Simulation summary

Formula & Space group & System & Functional & Remark & Formation energy [eV/atom] & measured \\
\hline
HfGeO4 & I-4m2 & - & GGA-PBEsol & - & -2.62 & - \\
SnGeAs2 & I-42d & - & LAK & doubtful: it includes the strain energy of another functional's geometry & 0.29 & - \\
BaLi2 & P6/mmm & - & r²SCAN & - & 0.05 & - \\
PbCdSSe & Pmm2, #25 & - & PET-OMat-S (machine-learned potential) & - & -0.47 & - \\
Rb3TaO8 (rubidium tantalum oxide) & I-42m, #121 & - & SevenNet-l3i5+D3(BJ) (machine-learned potential) & - & -1.49 & - \\
Sr2Ir2O5 (strontium iridium oxide) & P4/mmm, #123 & - & LAK & doubtful: it includes the strain energy of another functional's geometry & -1.75 & - \\
GeBiSbS4 & R3m, #160 & - & DFT-LDA & - & -0.31 & - \\
WSnC2 (tungsten tin carbide) & P3m1, #156 & - & MS2 & doubtful: it includes the strain energy of another functional's geometry & 0.89 & - \\
TiNbO4 (titanium niobium oxide) & P-4m2, #115 & - & RPBE & doubtful: it includes the strain energy of another functional's geometry & -2.61 & - \\
GeSnO3 & Pm-3m, #221 & - & SevenNet-0 (machine-learned potential) & - & -0.97 & - \\
AgDyO2 (silver dysprosium oxide) & I41/amd, #141 & - & GGA-PBE & - & -2.06 & - \\
rocksalt BaSe & Fm-3m, #225 & - & PET-MAD-S 1.6 (machine-learned potential) & - & -2.42 & formation enthalpy = -89 kcal/mol (298.15 K) \\
Ga8Te4Se3S & P3m1 & - & PBE+D3(BJ) & - & -0.41 & - \\
ordered Sn0.5Si0.5O2 & P21, #4 & - & SevenNet-0 (machine-learned potential) & - & -2.09 & - \\
La2GeI2 & R-3m, #166 & - & DFT-LDA & doubtful: it includes the strain energy of another functional's geometry & -1.45 & - \\
ε-FeSi-type NiSi & - & - & LAK & doubtful: it includes the strain energy of another functional's geometry & -0.25 & NiSi (Pnma): formation enthalpy = -20.6 kcal/mol (298 K) \\
tetragonal Ruddlesden-Popper Sr3Hf2O7 & I4/mmm & - & r²SCAN & doubtful: it includes the strain energy of another functional's geometry & -3.60 & - \\
Nb3VSe8 (niobium vanadium selenide) & P3m1, #156 & - & PBE+D3(BJ) & - & -0.81 & - \\
TaPO & P21/c, #14 & - & TPSS & doubtful: it includes the strain energy of another functional's geometry & -1.36 & - \\
LiCuPbN2 (lithium copper lead nitride) & P-4m2, #115 & - & PET-OMat-S (machine-learned potential) & - & 0.54 & - \\
In5AlN6 (indium aluminum nitride) & R3, #146 & - & PET-OMAD-S (machine-learned potential) & - & -0.24 & - \\
YScAlN3 (yttrium scandium aluminum nitride) & P3m1, #156 & - & PET-MAD-S 1.6 (machine-learned potential) & - & -1.74 & - \\
Y3Sc4N7 (yttrium scandium nitride) & R-3m, #166 & R-3m-type order, 14% pairs of dissimilar atoms & GGA-PBEsol & - & -1.92 & - \\
Ca2Cd2O3S & P4/mmm, #123 & - & GGA-PBEsol & - & -1.72 & - \\
V3Pb & P63/mmc & - & PET-OMat-S (machine-learned potential) & - & 0.21 & - \\
Al5GaN6 (aluminum gallium nitride) & P31m, #157 & - & PET-MAD-S 1.6 (machine-learned potential) & - & -1.49 & - \\
LiSbS2 & P4/mmm & - & MACE-MPA-0 (machine-learned potential) & - & -0.63 & - \\
xenotime YPO4 & I41/amd & - & r²SCAN & - & -3.36 & - \\
ordered Si0.75Ge0.25O2 & P1, #1 & - & MACE-MPA-0 (machine-learned potential) & - & -2.64 & - \\
BiSbS3 & - & 2D sheet & GGA-PBEsol & - & -0.28 & - \\
Mg2CuZnO4 (magnesium copper zinc oxide) & R3m, #160 & - & SevenNet-l3i5 (machine-learned potential) & - & -1.74 & - \\
CuZn4O5 (copper zinc oxide) & R3m, #160 & - & GGA-PBE & - & -1.22 & - \\